DFT results

With DFT (r2SCAN), we obtain for substitutional Mg on the Al site in Ta3AlC2 MAX phase (1 in 8) a lattice parameter a of 3.091 Å, a c lattice constant of 19.27 Å, a mean distance between the dopant and its 12 nearest neighbours of 2.999 Å and a ΔV/V (per-atom volumes) of 0.640 %.

Calculations on a neutral O vacancy in a sheet of AlOCl (aluminum oxychloride) (24-atom cell) with HISS yield a theoretical max. energy gap near E_F of 5.462 eV and a theoretical energy gap between occupied and unoccupied states of 5.462 eV.

Calculations on substitutional Zn on the Al site (next to 4 Al, 2 Nb and 6 Ti) in Ti2NbAl3 [Cmmm] (1 in 18) with GAM yield a substitutional energy of 0.7 eV.

With rMS-RPBEl, we obtain for Co4Ni2Al9 [R3] a theoretical energy gap of 0.0 eV.

Calculations on a (010)-oriented surface of Ba3Sc2Bi4 [C2/m] (9.9 Å film) with r²SCAN+SOC (remark: doubtful: it includes the strain energy of another functional's geometry) yield a γ_surf of 0.6 J m-2.

Calculations on MgBeSe2 [I-42d] with DFT (LDA) (remark: doubtful: it includes the strain energy of another functional's geometry) yield an E_f of -1.0 eV/atom.

Calculations on neutral interstitial Li in TeBr4 (tellurium tetrabromide) [P-1] (30-atom cell) with rVV10 yield a total magnetic moment per cell of 1 Bohr magnetons and a largest local spin magnetic moment μ_spin of 0.319 Bohr magnetons.

Calculations on Cr substituting for Si in ZrSiO4 [I41/amd] (1 in 8) with DFT (r2SCAN) yield a lattice parameter a of 6.641 Å, a c lattice constant of 6.021 Å, a mean distance between the dopant and its 4 nearest neighbours of 1.740 Å and a ΔV/V (per-atom volumes) of 1.053 %.

Calculations on Mg2CdAg3Cu2 [C222] with DFT (r2SCAN) yield a mean Cd–neighbor distance (12 nearest neighbors) of 2.861 Å.

Calculations on a neutral In vacancy in Nb4InC2O [P-6m2] (32-atom cell, from the pure elements) with PET-OMat-S (machine-learned potential) yield an energy of formation of 2.0 eV.

Calculations on stannite Cu2HgSnS4 with DFT (r2SCAN) yield a theoretical energy gap between occupied and unoccupied states of 0.019 eV.

With TM, we obtain for substitutional Ca on the Mg site in MgGa2Te4 [I-4] (1 in 5) (remark: doubtful: it includes the strain energy of another functional's geometry) a substitutional energy of -0.7 eV.

With hybrid DFT (HSE06), we obtain for a (11-20)-oriented surface of RbCaCl3 (rubidium calcium chloride) [R3c] (3.8 Å film) an ionization potential (IP) of 7.6 eV.

With MACE-MPA-0 (machine-learned potential), we obtain for substitutional Bi on the Al site in A15 V3Al (1 in 8) a substitutional energy of 1.1 eV.

With DFT (r2SCAN), we obtain for the (001) surface of ScAu3 [Pmmn] (10.0 Å film) an average distance from each atom to its closest neighbor of 2.834 Å, a geometric slab thickness excluding atomic radii of 8.234 Å and a minimum interatomic distance of 2.795 Å.

With N12, we obtain for substitutional Co on the Ni site in Sc2Ni2O7 [Fd-3m] (1 in 8) a total magnetic moment per cell of 0.999 Bohr magnetons and a largest local spin magnetic moment μ_spin of 0.714 Bohr magnetons.

Calculations on substitutional Cu on the Zr site in AlB2-type zirconium diboride [P6/mmm] (25% Cu) with vdW-DF2 yield a DOS within ~0.4 eV of E_F of 0.251 states/eV per atom.

With DFT-PBEsol, we obtain for a (110)-oriented surface of CaMoO4 (calcium molybdate) [I41/amd] (10.4 Å film) a conduction band minimum below the vacuum level of 4.0 eV.

With DFT (LDA), we obtain for a (10-10)-oriented surface of ZrNi3Ge2 [P63/mmc] (6.8 Å film) a WF of 4.7 eV.

Calculations on substitutional Al on the Zn site in Cs4CdZnPb2 [C2/m] (1 in 4) with PET-MAD-S 1.6 (machine-learned potential) yield a substitutional energy of 0.3 eV.

Calculations on a (100) film of Cu8Al (about 8 Å thick ({110} on the underlying cubic axes), with Ni for the outermost Cu) with SOGGA (remark: doubtful) yield a DOS within ~0.2 eV of E_F of 0.820 states/eV per atom.

Calculations on LiCdPSe4 [I-4] with DFT (r2SCAN) yield an E_f of -0.6 eV/atom.

With DFT-PBEsol, we obtain for KClF2 [R-3m] a theoretical smallest direct gap of 3.341 eV.

With DFT-PBEsol, we obtain for SnGe3 [R3m] an E_f of 0.0 eV/atom.